Computed values

At the PET-OMat-S (machine-learned potential) level, Bi substituting for Ta in TaSi4C5 (P3m1) (1 in 4) shows a substitution energy of 4.33 eV. According to vdW-DF3-opt1, the HfCuGe2 (1 0 0) surface (P4/nmm) (3.8 Å thin film) has a density of states within about 0.2 eV of the Fermi level of 0.465 states/eV per atom. At the BEEF-vdW level, HfZr5GaSb2 (Amm2) shows a density of states within about 0.4 eV of the Fermi level of 0.486 states/eV per atom and an energy of mixing from Hf6GaSb2 and Zr6GaSb2 in the P-62m structure of -13.99 meV/atom. At the r²SCAN level, V_Fe^× (site 1 of 2) in Sr2LaFe3O9 (P-3m1) (calculated in a cell of 45 atoms) shows a density of states within about 0.4 eV of the Fermi level of 0.142 states/eV per atom, a spin polarisation near the Fermi level of 5.95 %, a net spin moment of the cell of 30.85 μB and a largest spin moment on one atom of 3.397 μB.